Formula; System; Method; Remark; Result
amorphous In-Zn oxide (In:Zn = 1:2); Zn atom (bonded to 4 O at 1.99 to 2.04 Å) (the lower in coupling of 2 such), defect-free, quenched sample 5; r²SCAN; "such values missed their lab check; a learned potential made the glass; the sign means little, as η is near 1"; "⁶⁷Zn C_Q -16.4 MHz; quadrupolar asymmetry parameter ηQ 0.91"
amorphous oxide of In and Zn in the atomic ratio 1:5; "Zn atom (bonded to 3 O and 1 H; to 4 O without the defect; 1.73 Å from the defect) at an O vacancy holding one H (charge +1; as H on metal; the missing O was bonded to 1 In and 3 Zn; nearest metals Zn at 2.1 Å, Zn at 2.2 Å, Zn at 2.4 Å, In at 2.4 Å and Zn at 3.1 Å)"; r²SCAN; "such values missed their lab check; a learned potential made the glass"; "⁶⁷Zn C_Q 14.1 MHz; quadrupolar asymmetry parameter ηQ 0.44"
a-In–Ga–Zn–O with cation ratio In:Ga:Zn = 2:3:1; "Zn atom (bonded to 5 O; 3.32 Å from the defect) at an O vacancy holding two H (charge 0; as two H on metals; the missing O was bonded to 1 In, 2 Ga and 1 Zn; nearest metals Ga at 2.0 Å, Ga at 2.2 Å, In at 2.3 Å, Zn at 2.8 Å and Ga at 3.4 Å)"; HSE06 on r2SCAN geometries; "such values missed their lab check; a learned potential made the glass"; ⁶⁷Zn C_Q 20.5 MHz
amorphous oxide of Ga and Zn in the atomic ratio 1:1; "Zn atom (with a share of the trapped electrons; neighbours O at 1.94, 1.94 and 2.03 Å; nearest metal Ga at 2.36 Å; 5.75 Å from the defect) at interstitial H (charge -1; as a hydroxyl; nearest metals Ga at 2.4 Å, Zn at 2.5 Å, Zn at 2.5 Å, Ga at 2.8 Å and Ga at 3.0 Å)"; HSE06 on r2SCAN geometries; "such values missed their lab check; a learned potential made the glass; metals trap two of the electrons"; "⁶⁷Zn C_Q 16.0 MHz; quadrupolar asymmetry parameter ηQ 0.59"
amorphous In-Ga-Zn oxide (In:Ga:Zn = 2:1:3); "Zn atom (bonded to 4 O; 2.47 Å from the defect) at interstitial H (charge +1; as a hydroxyl; nearest metals Zn at 2.3 Å, Zn at 2.5 Å, Zn at 2.5 Å, Zn at 2.6 Å and Ga at 2.8 Å)"; HSE06 on r2SCAN geometries; "such values missed their lab check; a learned potential made the glass"; ⁶⁷Zn C_Q -26.6 MHz
amorphous In-Zn oxide (In:Zn = 1:3); "Zn atom (bonded to 4 O and 1 H; to 4 O without the defect; 1.74 Å from the defect) at an O vacancy holding two H (charge +2; as one H on metal and a hydroxyl; the missing O was bonded to 3 In and 1 Zn; nearest metals Zn at 1.7 Å, In at 2.0 Å, In at 2.6 Å, In at 3.0 Å and In at 3.6 Å)"; LAK on r2SCAN geometries; "such values missed their lab check; a learned potential made the glass"; ⁶⁷Zn C_Q 21.8 MHz
amorphous Ga-Zn oxide (Ga:Zn = 1:5); "Zn atom (bonded to 4 O; 2.98 Å from the defect) at interstitial H (charge -1; as a hydroxyl; nearest metals Zn at 2.4 Å, Zn at 2.5 Å, Zn at 2.6 Å, Zn at 2.6 Å and Zn at 2.8 Å)"; HSE06 on r2SCAN geometries; "such values missed their lab check; a learned potential made the glass; it may ionize in a larger cell; metals trap two of the electrons, and in HSE06 such forms are almost never as stable as charge +1; includes a lasting rearrangement of the glass"; ⁶⁷Zn C_Q 20.4 MHz
a-In–Ga–Zn–O with cation ratio In:Ga:Zn = 1:3:2; "Zn atom (bonded to 4 O; 2.52 Å from the defect) at an O vacancy holding two H (charge +2; as one H on metal and a hydroxyl; the missing O was bonded to 2 Ga and 2 Zn; nearest metals Zn at 1.5 Å, Ga at 1.9 Å, Zn at 2.2 Å, Ga at 2.3 Å and Ga at 3.3 Å)"; r²SCAN; "such values missed their lab check; a learned potential made the glass"; "⁶⁷Zn C_Q 15.0 MHz; quadrupolar asymmetry parameter ηQ 0.46"
low-density non-crystalline InGaZnO4 (mass density 4.75 g/cm³); "Zn atom (bonded to 4 O; 3.60 Å from the defect) at an O vacancy (charge +2; the missing O was bonded to 3 In and 1 Ga; nearest metals In at 2.0 Å, In at 2.2 Å, Ga at 2.4 Å, In at 2.8 Å and Zn at 3.6 Å)"; HSE06 on r2SCAN geometries; "such values missed their lab check; a learned potential made the glass; includes a lasting rearrangement of the glass"; ⁶⁷Zn C_Q -17.3 MHz
amorphous oxide of Ga and Zn in the atomic ratio 1:2; "Zn atom (bonded to 4 O; 2.85 Å from the defect) at interstitial H (charge -1; as H on metal; nearest metals Zn at 1.6 Å, Zn at 1.7 Å, Ga at 2.5 Å, Zn at 2.9 Å and Zn at 2.9 Å)"; r²SCAN; "such values missed their lab check; a learned potential made the glass; usually not the lowest form at this charge; includes a lasting rearrangement of the glass"; "⁶⁷Zn C_Q 24.3 MHz; quadrupolar asymmetry parameter ηQ 0.35"
amorphous oxide of In and Zn in the atomic ratio 1:1; Zn atom (bonded to 4 O at 1.92 to 2.10 Å), defect-free, quenched sample 5; r²SCAN; "such values missed their lab check; a learned potential made the glass"; "⁶⁷Zn C_Q 18.5 MHz; quadrupolar asymmetry parameter ηQ 0.48"
a-In–Ga–Zn–O with cation ratio In:Ga:Zn = 2:1:2; Zn atom (bonded to 5 O at 1.97 to 2.46 Å), defect-free, quenched sample 7; HSE06 on r2SCAN geometries; "such values missed their lab check; a learned potential made the glass"; ⁶⁷Zn C_Q -19.8 MHz